0.25 ML O(hcp)/Ru(0001)-(2×2), surface Ru atom (bonded to 9 Ru, and to O of the adsorbate; 1.2 Å below the adsorbate-free surface's top heavy atom; one of 2 alike) beside reacted MoO2Cl2 (split into ClMoO2 (on O and Ru) and Cl (on Ru)), θ = 0.99 nm⁻² by PBEsol ΔSCF on r2SCAN+rVV10 geometries (remark: its lab check passed, but had no case like this; other products may be lower) => Fermi-referenced Ru 3d5/2 XPS binding energy calibrated to a single measured peak 279.94 eV, ruthenium 3d5/2 core-electron binding energy shift (ΔCEBE) from the same level in the substrate -0.05 eV
amorphous phase of InGaZnO₄ (270 K/ps quench), O atom (bonded to 1 In and 3 Zn; 3.32 Å from the defect) at an O vacancy holding one H (charge -1; as H on metal; the missing O was bonded to 1 In, 1 Ga and 2 Zn; nearest metals Zn at 1.8 Å, In at 2.0 Å, Ga at 2.2 Å, Zn at 2.3 Å and In at 3.4 Å) by r2SCAN (remark: such values missed their lab check; a learned potential made the glass; it may ionize in a larger cell; metals trap two of the electrons, and in HSE06 such forms are almost never as stable as charge +1; includes a lasting rearrangement of the glass) => nuclear quadrupole coupling constant C_Q of ¹⁷O 2.66 MHz, quadrupolar asymmetry 0.26
quartz (silicon dioxide) (P3₂21, No. 154), P(Si)–P(Si), charge +1, spin 1/2, about C1 symmetry, nucleus: O with 1 P at 1.55 Å and 1 Si at 1.67 Å, 4.24 Å from the atom with the most spin by DD-PBE0 on HSE06 geometries (remark: this charge is never the stable one) => Fermi contact hyperfine coupling a_iso of ¹⁷O -5.51 MHz, anisotropic ¹⁷O hyperfine coupling constant b (A∥ = a + 2b) -2.81 MHz, ¹⁷O C_Q -7.08 MHz, net spin within the atom's Voronoi cell 0.014 electrons
clean Si(001)-2×1 with rebonded SB steps, reaction SiH3Cl(g) → SiH2Cl* + H* (dissociative adsorption) at two neighbouring rebonded atoms at a step's foot (bare Si and bare Si), 4.73 nm² cell by r2SCAN+rVV10 (remark: this method missed its lab check on barriers; a structure isn't fully relaxed; the steps were kept buckled, though a level form with spins is lower in some methods) => reverse activation barrier E_a(rev) 2.13 eV
orthorhombic HfO₂ (space group Pbca, antipolar), in-plane cell vectors of the polar phase's (001) plane scaled by -3% biaxial strain, own orientation of lowest energy by HSE06 on r2SCAN+rVV10 geometries (remark: not checked against measurements) => energy relative to the polar o-phase (Pca2_1) film -103.6 meV per formula unit
Mo(110), with half a layer of O in threefold hollows (2×1), C atom (in CH3AlCl; bonded to 3 H and Al) of reacted AlMe2Cl (split into CH3AlCl (on Mo and O) and CH3 (on Mo)), coverage 0.89 per nm² by r2SCAN ΔSCF on r2SCAN+rVV10 geometries (remark: its lab check passed, but had no case like this; other products may be lower; the hole is probably overscreened in this small cell) => Fermi-referenced C 1s XPS binding energy calibrated to a single measured peak 284.04 eV
amorphous In-Ga oxide (In:Ga = 1:1), In atom (neighbours O at 2.06, 2.11, 2.15, 2.20, 2.23 and 2.43 Å; nearest metal In at 3.30 Å; 4.75 Å from the defect) at an O vacancy (charge +1; the missing O was bonded to 2 In and 1 Ga; nearest metals Ga at 1.7 Å, In at 1.9 Å, In at 2.7 Å, Ga at 3.1 Å and Ga at 3.3 Å) by HSE06 on r2SCAN geometries (remark: a learned potential made the glass; this form is never the stable one in HSE06) => s-projected atomic spin population (PAW sphere) 0.001 electrons, on-site p spin magnetisation within the PAW radius 0.001 electrons, d-orbital spin population in the atom's PAW sphere 0.000 electrons
tetragonal P42/nmc Hf₀.₅Zr₀.₅O₂ with Si substituting 6.25% of the cations, polar-phase (001) in-plane lattice, ε_∥ = +1%, this phase in its lowest-energy epitaxial orientation, single quasirandom Hf₁₅Zr₁₅Si₂O₆₄ supercell by r2SCAN+rVV10 (remark: the tetragonal cell is distorted, and is tetragonal only on average) => mean Z* of Si 3.91 e, mean Z* of Hf 5.19 e, mean Z* of Zr 5.27 e, mean Z* of O -2.58 e